Simulation summary

Formula, Symmetry, Method, net spin moment [μB per atom]
CoNiSi₂, Pmm2, LDA, 0.06
Ti2Nb2Co3Ru, Fmmm, PBE, 0.53